Calculated properties

compound  case  functional  remark  result
α-cristobalite SiO2(101) with 4.9 Q³ silanols/nm²  O atom (in C8H21HfN2O2; bonded to C and Hf) of the adsorbed product of the step O-Hf(NEtMe)3* + glycol → O-Hf(NEtMe)2(OCH2CH2OH)* + HNEtMe (earlier: Hf(NEtMe)4 binds at O-H and loses NEtMe as HNEtMe), at a coverage of 0.61/nm²  PBEsol ΔSCF on r²SCAN+rVV10 geometries  its lab check passed, but had no case like this; the product may have lower forms  O 1s core ionization energy (relative to the vacuum level of the surface with no adsorbate, calibrated using one experimental peak) 537.07 eV; O 1s binding energy shift relative to the substrate peak -0.88 eV
hydroxyl-covered monoclinic HfO2(001) with a bridging OH density of 7.6 × 10¹⁴ cm⁻²  surface O atom (bonded to H and 2 Hf; accepting an H bond from O, donating an H bond to O; 0.2 Å below the adsorbate-free surface's top heavy atom) beside reacted acetylacetone (enol) (split into C5H7O2 (on Hf) and H (on O)), at a coverage of 0.95/nm²  HSE06 ΔSCF on r²SCAN+rVV10 geometries  its lab check passed, but had no case like this; other products may be lower  O 1s core ionization energy (relative to the vacuum level of the surface with no adsorbate, calibrated using one experimental peak) 536.32 eV; O 1s binding energy shift relative to the substrate peak 1.01 eV
a-Al2O3 functionalized with OH at 7.2 groups/nm²  surface O atom (bonded to 2 H and Al; donating an H bond to Cl; 0.2 Å below the adsorbate-free surface's top heavy atom) beside reacted SiMe3Cl (split into C3H9Si (on O) and Cl (with no bond to the surface)), at a coverage of 0.90/nm²  r²SCAN ΔSCF on r²SCAN+rVV10 geometries  its lab check passed, but had no case like this; one small patch, and a learned potential made the glass; the surface is metastable, as it has a lower form; other products may be lower  O 1s core ionization energy (relative to the vacuum level of the surface with no adsorbate, calibrated using one experimental peak) 539.39 eV; O 1s binding energy shift relative to the substrate peak 3.36 eV; ΔBE_initial(O 1s) vs. substrate peak 2.23 eV; final-state contribution to the O 1s core-level shift relative to the substrate peak 1.13 eV